DFT results

Compound & Space group & System & experiment & Functional & Remark & Result \\
\hline
InAl$_{2}$N$_{3}$ & No. 36 & - & - & r2SCANh & - & energy of formation -1.06 eV per atom \\
BaC$_{2}$ (barium carbide) & No. 15 & - & BaC2 (tetragonal, I4/mmm): density = 3.895 g/cm³ (X-ray) & r²SCAN & - & density 3.77 g/cm³ \\
Ag$_{2}$CdSiTe$_{4}$ & No. 121 & - & - & HSE06 with spin-orbit coupling where it matters, at 300 K & - & density-of-states mass of the electrons in HSE06 0.11 mₑ \\
Zr3C2N & P-3m1 & - & - & PBEsol & - & resistivity at 300 K 11.6 μΩ cm \\
CaWO$_{4}$ (calcium tungstate) & No. 88 & - & formation enthalpy = -1645.2 kJ/mol (scheelite, 298.15 K) & r2SCANh & - & energy of formation -2.85 eV per atom \\
14H-SiC & P3m1 & - & - & a fit to the RPA's screening (on r2SCAN's bands) & - & inverse range of the screening 1.42 Å⁻¹ \\
TiVP & No. 62 & (210) facet & - & r²SCAN & - & work function 4.20 eV \\
TaWB2 & Amm2 & - & - & r²SCAN & - & shear modulus 216 GPa; Young's modulus 532 GPa \\
MgRh$_{2}$Sn & No. 225 & - & - & r²SCAN & - & bulk modulus 166 GPa \\
CaCdPb & No. 189 & - & - & r²SCAN & - & width of the hyperbolic range of photon energy 0.00 eV; chroma C* 2; lightness L* 82; redness a* 0.00; yellowness b* 2; least plasma energy over polarisations 1.99 eV \\
VWNi6 & Pmm2 & wavelength: 633, thickness: 10 & - & r2SCAN, for the best-conducting or the mean polarisation & above a zero of ε1 at 0.63 eV that is too damped to count & energy of the lowest plasmon for the best-conducting or the mean polarisation 15.34 eV \\
Er$_{2}$Mn$_{2}$C$_{3}$ & No. 12 & - & - & r2SCAN+DMFT at 600 K with a fixed double counting, paramagnetic, from the conductivity under 0.5 eV & - & plasma energy of the conductivity under 0.5 eV by DMFT 3.29 eV \\
Cu$_{2}$In$_{2}$SeS$_{3}$ & No. 5 & (110) facet & - & r²SCAN & - & surface energy 0.48 J/m² \\
MgPd2Sn2 & P-3m1 & (01-12) surface & - & r²SCAN & - & surface energy 0.89 J/m² \\
W$_{2}$Si & No. 140 & (112) facet & - & r2SCAN+rVV10 & - & surface energy 2.97 J/m² \\
GeSiO$_{4}$ & No. 152 & - & - & r²SCAN & - & calculated least direct gap 5.36 eV \\